DFT results

crystal	space group	method	result
RbTl2WF6	C2/m, No. 12	r²SCAN+U shifted to the HSE06 gap	principal index of refraction at λ = 589 nm with vibration direction 20° from c 1.78; index of refraction along b at a wavelength of 589 nm 1.80; refractive index at 589 nm for light polarized at 11° to a 1.82
Cs2Ga2O(BO3)2	P2_1/c, No. 14	r2SCAN	electron density-of-states effective mass 0.47 m0; NC (300 K) 8e+18 per cm³; energy of the next conduction band above the lowest one 0.95 eV; hole mass 14 m0; m*_DOS,h 11 m0; effective density of states at the valence band edge at 300 K 9.4e+20 per cm³
Ba2Sc2Sb2As	I4/mmm	r²SCAN+rVV10	mean Ba Bader volume 32.4 Å3; mean Sc Bader volume 12.7 Å3; mean Sb Bader volume 52.2 Å3; mean As Bader volume 29.6 Å3
PdAu2Ga6	Immm, No. 71	r2SCAN	ħω_p 7.40 eV; Fermi velocity vF (rms) 10.1 ×10⁵ m/s; figure of merit ρ0λ 10.4 ×10⁻¹⁶ Ω m²; plasma frequency along the direction where it is lowest 7.27 eV; maximum Drude plasma frequency 7.59 eV; ρ0λ along the best axis 9.86 ×10⁻¹⁶ Ω m²
Sr3NiTc2O9	P-3m1, No. 164	r²SCAN+U	Tc–O nearest-neighbor distance 1.90 Å; Ni–O nearest-neighbor distance 2.03 Å; Sr–O nearest-neighbor distance 2.74 Å
Ca2Ni2Zn	C2/c, No. 15	r2SCAN	width of the hyperbolic frequency range 0.00 eV; interband ε2 averaged over 800–2500 nm 35
C3H6N14O2	P-1, No. 2	r²SCAN+rVV10	electron density-of-states effective mass 10 m0; NC (300 K) 8.2e+20 per cm³; energy of the next conduction band above the lowest one 0.00 eV; hole mass 8.0 m0; m*_DOS,h 7.9 m0; effective density of states at the valence band edge at 300 K 5.6e+20 per cm³
RbCuPuTe3	Cmcm, No. 63	r²SCAN+rVV10	energy offset ΔE to the next same-spin valence band 0.00 eV